Simulation summary

With HSE06, we obtain for AlB2-type TiB2 (space group P6/mmm) a density of states within about 0.4 eV of the Fermi energy of 0.114 states/eV per atom.
Calculations on VNiSi (space group P6_3/mmc) with LDA yield a theoretical bandgap of 0.00 eV.
With r²SCAN+SOC, we obtain for Ti3GeN (space group Cmcm) a density of states within about 0.4 eV of the Fermi energy of 0.518 states/eV per atom.
With SevenNet-l3i5 (machine-learned potential), we obtain for MoWPt4Co2 (space group Amm2) (SL with (m, n) = (1, 1)) a shear modulus (VRH average) of 48.27 GPa, a VRH-averaged elastic modulus E of 135.8 GPa, a frequency of the highest optical mode at Γ in the computed cell of 199.6 cm-1, a ν_VRH of 0.407, a longitudinal acoustic velocity (polycrystalline average) of 4.249 km/s and a S-wave velocity of the polycrystalline material of 1.684 km/s.
With PBEsol, we obtain for Zn4S2TeSe (space group I-4) (1 + 1 superlattice) a conduction-band effective mass of 0.12 m₀.
With PBEsol, we obtain for Mg3Cd3SeSTe4 (space group Cm) (SL with (m, n) = (1, 1)) a hole eff. mass (directional harmonic avg.) of 0.287 m₀.
With PBEsol, we obtain for ordered ZnSe0.5S0.5 (space group P-4m2) (SL with (m, n) = (1, 1)) a conduction-band effective mass of 0.13 m₀.
With PBEsol, we obtain for CoNiFe2 (space group Imm2) a density of 8.946 g/cm^3, an average nearest-neighbour interatomic distance of 2.434 Å, a unit cell dimension a of 2.434 Å, a cell length b of 8.128 Å, a cell length c of 4.302 Å and an average nearest-neighbor distance around Fe (CN = 12) of 2.469 Å.
With r²SCAN, we obtain for Pb3SnSeSTe2 (space group Pm) (SL with (m, n) = (2, 2)) an average nearest-neighbor distance around Se (CN = 6) of 3.105 Å and an average nearest-neighbor distance around S (CN = 6) of 3.073 Å.
With HSE03, we obtain for Sr2Pd4ZnGe3 (space group P-4m2) a theoretical bandgap of 0.00 eV.
Calculations on Hf2IrPdSi2 (space group Pmc2_1) (SL with (m, n) = (1, 1)) with PBEsol yield a formation energy per atom of -1.06 eV per atom.
With optPBE-vdW, we obtain for a freestanding sheet of InSb2Te4 (parallel bilayer, Te-on-Sb stacking) a work function φ of 4.91 eV.
With HISS, we obtain for a freestanding sheet of germanium phosphide (180°-twisted bilayer, P-on-Ge stacking) a theoretical E_g^dir of 2.848 eV.
Calculations on Hf2Al3 (space group Fdd2) with BEEF-vdW yield a formation energy per atom of -0.43 eV per atom.
With HSE06, we obtain for Zr6FeSe2 (space group P-62m) an average volume per atom of 19.1 Å³ per atom.
With rev-vdW-DF2, we obtain for WNbSe4 (space group P-6m2) a density of states within about 0.4 eV of the Fermi energy of 0.429 states/eV per atom.